Calculated properties

| Crystal | Space group | Case | Theory | Remark | Result |
|---|---|---|---|---|---|
| Ir_ad on fcc Ir(210) | - | bulk-truncated surface, enlarged supercell with 180 sites | RPBE | the same calculation in r2SCAN missed its lab check; this ideal face wouldn't be stable in equilibrium | diffusion barrier E_m along [001] 1.30 eV; energy barrier to migration at right angles to [001] 1.55 eV |
| O-vacancy hopping along the (120) twin boundary in monoclinic HfO2 | - | defect charge state +2 | r²SCAN | this method missed its lab check; no finite-size charge correction | diffusion barrier along [001] 0.86 eV; migration activation energy in-plane, at right angles to [001] 1.12 eV; excess migration barrier over bulk for the easiest direction 0.05 eV |
| NbC | Fm-3m | Ag migration by the vacancy mechanism, on C's site, paired with a vacancy of C | PBEsol on r²SCAN geometries | not checked against measurements; the ideal crystal is unstable in this method; activation energies built on it missed their lab check | E_m (3D) 3.10 eV; peak energy of the highest impurity–vacancy exchange step, measured from the most strongly bound impurity–vacancy pair 2.96 eV |
| MoC (molybdenum monocarbide) | P-6m2 | Mn diffusing by the vacancy mechanism, occupying the C lattice site, associated with a missing C atom | optB86b-vdW on r²SCAN geometries | not checked against measurements; activation energies built on it missed their lab check | migration barrier within the (001) plane 2.43 eV; upper bound on the migration barrier for three-dimensional diffusion 4.39 eV; peak energy of the highest impurity–vacancy exchange step, measured from the most strongly bound impurity–vacancy pair 1.77 eV |
| diffusion of the interstitial C along the coincidence interface of C54 TiSi2(001) with N-terminated wurtzite AlN(000-1) | - | interface built from 4 and 9 surface cells respectively, rotated 0.1° relative to each other, AlN strain components 2.5% and 1.9%, shortest cell edge a and longest c | r²SCAN | this method missed its lab check; an idealized interface | diffusion barrier along [110] 2.05 eV; migration activation energy in-plane, at right angles to [110] 2.16 eV; excess migration barrier over bulk for the easiest direction 1.07 eV; migration barrier in the easiest direction minus the bulk's, plus the segregation energy -1.29 eV |
| Ni2Si | Pnma | Mn migration by the interstitial mechanism, axes b < a < c | r²SCAN | not checked against measurements | diffusion barrier along [010] 1.03 eV; E_m (3D) 1.25 eV; highest saddle-point energy along the Mn diffusion path relative to bulk Mn 4.40 eV |
| rhombohedral LaAlO3 | R-3c | Fe migration by the interstitial mechanism, path: the lowest for long-range travel along one line, charge +3 | GGA-PBEsol | not checked against measurements | diffusion energy barrier 2.02 eV |
| monoclinic zirconium dioxide | P21/c | diffusion of interstitial Fe, path: the lowest for long-range travel along one line, charge +3 | HSE | a change of spin could lower the barrier; not checked against measurements | diffusion energy barrier 3.06 eV |
| VN (vanadium mononitride) | P-6m2 | Y diffusing by the vacancy mechanism, occupying the V lattice site, associated with a missing V atom | optB86b-vdW on r²SCAN geometries | not checked against measurements; a structure wasn't relaxed in its final electronic state; activation energies built on it missed their lab check | migration barrier within the (001) plane 2.95 eV; upper bound on the migration barrier for three-dimensional diffusion 3.30 eV; peak energy of the highest impurity–vacancy exchange step, measured from the most strongly bound impurity–vacancy pair 1.19 eV |
| diffusion of the O vacancy along the (01-12) twin boundary in corundum Al2O3 | - | defect charge state 0 | r²SCAN | this method missed its lab check; not relaxed in its magnetic state | diffusion barrier along [01-1-1] 3.40 eV; excess migration barrier over bulk for the easiest direction -1.23 eV; migration barrier in the easiest direction minus the bulk's, plus the segregation energy -1.35 eV |
| TaC (tantalum monocarbide) | Fm-3m | Cd diffusing by the vacancy mechanism, occupying the Ta lattice site, associated with a missing Ta atom | PBEsol on r²SCAN geometries | not checked against measurements; an upper bound; activation energies built on it missed their lab check | E_m (3D) 5.36 eV; peak energy of the highest impurity–vacancy exchange step, measured from the most strongly bound impurity–vacancy pair 1.30 eV |
| Ta (tantalum metal) | Im-3m | Rh diffusing by the vacancy mechanism, occupying the Ta lattice site, associated with a missing Ta atom | RPBE on r²SCAN geometries | not checked against measurements | E_m (3D) 1.60 eV; peak energy of the highest impurity–vacancy exchange step, measured from the most strongly bound impurity–vacancy pair 1.60 eV; binding energy of the solute–vacancy pair (positive values mean binding) 0.29 eV |
| Ti5Si3 (pentatitanium trisilicide) | P63/mcm | diffusion of interstitial Nb | PBEsol on r²SCAN geometries | not checked against measurements | diffusion barrier along [001] 0.82 eV; E_m (3D) 3.38 eV; highest saddle-point energy along the Nb diffusion path relative to bulk Nb 3.53 eV; ΔE (true interstitial − most stable form, on a host atom's site) 0.28 eV; interstitial migration energy E_m along a path that never takes a substitutional site 0.54 eV |
| diffusion of the interstitial C in bulk tetragonal MoSi2 | - | - | RPBE+D4 | the same calculation in r2SCAN missed its lab check | energy barrier for migration 0.51 eV |
| Si2N2O (disilicon dinitride oxide) | Cmc21 | diffusion of interstitial S, path: the lowest for long-range travel along one line, charge 0 | r²SCAN | not checked against measurements | diffusion energy barrier 0.60 eV |
| zircon (ZrSiO4) | - | diffusion of interstitial Al, path: the lowest for long-range travel along one line, charge +3 | GGA-PBEsol | not checked against measurements | diffusion energy barrier 0.50 eV; migration volume (positive if pressure raises the barrier) 2.4 Å³; strain derivative of the migration barrier for biaxial strain in the (001) plane (tensile positive) -78 meV/%; strain coefficient of the migration energy under uniaxial tension along [100] -37 meV/% |
| diffusion of the pair of substitutional S and a vacancy on Cu sites along the Σ5 (310)[001] symmetric tilt grain boundary in θ-CuAl2 | - | - | r²SCAN | not checked against measurements; the defect's lowest form includes an antisite, and might come apart; a lower path may exist | diffusion barrier along [001] 1.46 eV |
| fcc nickel | - | vacancy-mediated Cr diffusion on the Ni sublattice, path: the lowest for long-range travel | GGA-PBEsol | - | diffusion energy barrier 1.15 eV |